At the PET-MAD-S 1.6 (machine-learned potential) level, Pt₄Cu₃ (I4/mmm) shows an elastic tensor component C44 of 87.04 GPa, a Poisson's ratio (Voigt–Reuss–Hill average) of 0.333, a longitudinal wave velocity of the polycrystalline aggregate of 4.222 km s⁻¹, an aggregate shear-wave velocity V_S of 2.111 km s⁻¹ and a θ_D from the mean sound velocity of 294.2 K.
According to PET-OMat-S (machine-learned potential), Cs₃K₂AuBi₂ (R3̄m) has an elastic tensor component C44 of 3.81 GPa, a Poisson's ratio (Voigt–Reuss–Hill average) of 0.289, a longitudinal wave velocity of the polycrystalline aggregate of 2.005 km s⁻¹, an aggregate shear-wave velocity V_S of 1.092 km s⁻¹ and a θ_D from the mean sound velocity of 101.9 K.
According to PET-OMat-S (machine-learned potential), YRu (P63/mmc) has an elastic tensor component C44 of 35.88 GPa, a Poisson's ratio (Voigt–Reuss–Hill average) of 0.315, a longitudinal wave velocity of the polycrystalline aggregate of 4.633 km s⁻¹, an aggregate shear-wave velocity V_S of 2.406 km s⁻¹ and a θ_D from the mean sound velocity of 281.2 K.
At the MACE-MPA-0+D3(BJ) (machine-learned potential) level, Sc₆UO₁₂ (R3̄) shows an elastic tensor component C44 of 79.37 GPa, a Poisson's ratio (Voigt–Reuss–Hill average) of 0.316, a longitudinal wave velocity of the polycrystalline aggregate of 6.981 km s⁻¹, an aggregate shear-wave velocity V_S of 3.623 km s⁻¹ and a θ_D from the mean sound velocity of 528.2 K.
According to Stillinger-Weber (force field), ordered CdSe₀.₂Te₀.₈ (I4̄) has an elastic tensor component C44 of 25.44 GPa, a Poisson's ratio (Voigt–Reuss–Hill average) of 0.291, a longitudinal wave velocity of the polycrystalline aggregate of 3.542 km s⁻¹, an aggregate shear-wave velocity V_S of 1.922 km s⁻¹ and a θ_D from the mean sound velocity of 199.9 K.
At the PET-OMat-S (machine-learned potential) level, MnFe₈Co₃Ni₄ (P4mm) shows an elastic tensor component C44 of 105.6 GPa, a Poisson's ratio (Voigt–Reuss–Hill average) of 0.282, a longitudinal wave velocity of the polycrystalline aggregate of 5.136 km s⁻¹, an aggregate shear-wave velocity V_S of 2.829 km s⁻¹ and a θ_D from the mean sound velocity of 420.0 K.
At the MACE-MPA-0 (machine-learned potential) level, BeCdGe₂As₄ (I4̄) shows an elastic tensor component C44 of 32.03 GPa, a Poisson's ratio (Voigt–Reuss–Hill average) of 0.322, a longitudinal wave velocity of the polycrystalline aggregate of 4.393 km s⁻¹, an aggregate shear-wave velocity V_S of 2.252 km s⁻¹ and a θ_D from the mean sound velocity of 263.1 K.
According to rigid-ion Morse (force field), Ba₃MnO₄ (R3̄c) (remark: doubtful: it relaxed to a cell whose proportions differ from the given one's by over 8%) has an elastic tensor component C44 of 24.16 GPa, a Poisson's ratio (Voigt–Reuss–Hill average) of 0.283, a longitudinal wave velocity of the polycrystalline aggregate of 4.087 km s⁻¹, an aggregate shear-wave velocity V_S of 2.248 km s⁻¹ and a θ_D from the mean sound velocity of 278.2 K.
According to PET-OMat-S (machine-learned potential), MoPd₃Si₅ (P3m1) has an elastic tensor component C44 of 30.89 GPa, a Poisson's ratio (Voigt–Reuss–Hill average) of 0.421, a longitudinal wave velocity of the polycrystalline aggregate of 5.014 km s⁻¹, an aggregate shear-wave velocity V_S of 1.849 km s⁻¹ and a θ_D from the mean sound velocity of 246.1 K.
According to PET-OMat-S (machine-learned potential), NaLiWO₄ (I4̄) has an elastic tensor component C44 of 14.27 GPa, a Poisson's ratio (Voigt–Reuss–Hill average) of 0.347, a longitudinal wave velocity of the polycrystalline aggregate of 3.237 km s⁻¹, an aggregate shear-wave velocity V_S of 1.568 km s⁻¹ and a θ_D from the mean sound velocity of 204.0 K.
At the PET-OMat-S (machine-learned potential) level, SrNiSb₂O₆ (R3) shows an elastic tensor component C44 of 38.13 GPa, a Poisson's ratio (Voigt–Reuss–Hill average) of 0.283, a longitudinal wave velocity of the polycrystalline aggregate of 4.358 km s⁻¹, an aggregate shear-wave velocity V_S of 2.396 km s⁻¹ and a θ_D from the mean sound velocity of 323.3 K.
According to PET-OMat-S (machine-learned potential), VPd₅Si (P4/mmm) has an elastic tensor component C44 of 80.82 GPa, a Poisson's ratio (Voigt–Reuss–Hill average) of 0.324, a longitudinal wave velocity of the polycrystalline aggregate of 5.232 km s⁻¹, an aggregate shear-wave velocity V_S of 2.671 km s⁻¹ and a θ_D from the mean sound velocity of 360.4 K.